First-principles data

## Si(111), with one H on each top Si atom, etch step I(g) → I (on the site's own Ge), with the surface's Ge-I parted (the first reaction of I• near the Ge-Si back bond of (*Si)GeI3), 1.15 nm² cell
transition-state theory on rev-vdW-DF2//r²SCAN+rVV10 results
remark: r2SCAN+rVV10 missed its lab check on barriers; a barrierless path may exist; another bond may react more easily; semilocal DFT tends to lower or remove radicals' barriers; without the halogen atom's spin-orbit coupling
lg(r/s⁻¹) per free surface site at 250 °C, starting from the gas at a pressure of 1 Torr: 4.0
lg(r/s⁻¹) per free surface site at 600 °C, starting from the gas at a pressure of 1 Torr: 4.1

## Si(001)-(2×1) with all other surface sites capped by H, reaction PH3(g) → PH2* + H* (dissociative adsorption; PH2 goes to the Si atom and H to the Ge atom) at the two atoms of one dimer (bare Si and bare Ge), A = 2.36 nm² per surface cell
transition-state theory on r²SCAN+rVV10 results
remark: this method missed its lab check on barriers
log rate (base 10, s⁻¹ per free site) with the gas at 1 Torr as the initial state, at 600 °C: 4.8
log rate (base 10, s⁻¹ per free site) with the gas at 1 Torr as the initial state, at 800 °C: 4.4
log rate (base 10, s⁻¹ per free site) with the gas at 1 Torr as the initial state, at 1000 °C: 4.1
log10 k_ads→TS (k in s⁻¹) at 400 °C: 7.8
log10 k_ads→TS (k in s⁻¹) at 600 °C: 8.8
log10 k_ads→TS (k in s⁻¹) at 800 °C: 9.5

## α-cristobalite SiO2(101) with 4.9 F per nm², etch step (*O)SiF3 + H(g) → *OH + SiF3(g) (H• breaking the last Si-O back bond, from the O side; once the site has reacted with 2 HF), 1.63 nm² cell
transition-state theory on r²SCAN+rVV10 results
remark: this method missed its lab check on barriers; a lower path may exist; semilocal DFT tends to lower or remove radicals' barriers
log10 of the rate of passage through the TS in s⁻¹ per free site from the gas-phase reactant at 1 Torr and 25 °C: -20.6
log10 of the rate of passage through the TS in s⁻¹ per free site from the gas-phase reactant at 1 Torr and 250 °C: -9.5
log10 of the rate of passage through the TS in s⁻¹ per free site from the gas-phase reactant at 1 Torr and 600 °C: -3.6